First-principles data

At the r²SCAN+rVV10 level, a parallel bilayer of H-WTe2 on PtS2 in AbC AbA stacking (sites lettered from the bottom, anions in capitals, strained to a common lattice) (remark: not checked against measurements) shows an interlayer spacing d (between the facing atomic planes) of 3.261 Å, an electrostatic potential difference (vacuum above minus vacuum below) of 338.2 mV, a rigid-layer shear (C) mode frequency of 13.9 cm-1, a LB mode frequency (rigid-layer approximation) of 22.7 cm-1 and a net number of electrons transferred per unit area from the lower layer to the upper layer of -10.32 ×10¹² cm⁻².

According to r²SCAN+rVV10, a bilayer of α-In2Se3-type Al2Se3 (fourfold side up) on α-In2Se3-type Al2Se3 (fourfold side down) in AbBcA BcAaB stacking (sites lettered from the bottom, anions in capitals) (remark: not checked against measurements) has an interlayer spacing d (between the facing atomic planes) of 3.300 Å, a rigid-layer shear (C) mode frequency of 13.8 cm-1 and a LB mode frequency (rigid-layer approximation) of 25.3 cm-1.

At the rev-vdW-DF2 level, a bilayer of ZrSSe (S-Zr-Se from the bottom) on ZrSSe (Se-Zr-S from the bottom) in AcB CbA stacking (stacking written from the bottom layer up, anion sites capitalized) (remark: not checked against measurements; sensitive to the choice of valence shells) shows an interlayer spacing d (between the facing atomic planes) of 3.064 Å.

According to LDA, an antiparallel bilayer of MoGe2N4 in AbBcBbA BaAcAaB stacking (stacking written from the bottom layer up, anion sites capitalized) (remark: not checked against measurements) has an interlayer spacing d (between the facing atomic planes) of 2.726 Å, a rigid-layer shear (C) mode frequency of 22.9 cm-1 and a LB mode frequency (rigid-layer approximation) of 29.3 cm-1.

At the rev-vdW-DF2 level, the AbC AbC-stacked PtSSe/HfS₂ heterobilayer with PtSSe on top, ordered S-Pt-Se from the bottom (atomic planes listed from the bottom, A/B/C for anions, layers strained to share one in-plane unit cell) (remark: not checked against measurements; sensitive to the choice of valence shells) shows an interlayer spacing d (between the facing atomic planes) of 2.806 Å.

According to optB86b-vdW, bilayer MoSSe with the Se–Se interface (S–Mo–Se/Se–Mo–S) and AbA BcB stacking (1 GPa out-of-plane compression, bottom-to-top site notation, anions capitalized) (remark: not checked against measurements; sensitive to the choice of valence shells) has an interlayer spacing d (between the facing atomic planes) of 3.102 Å.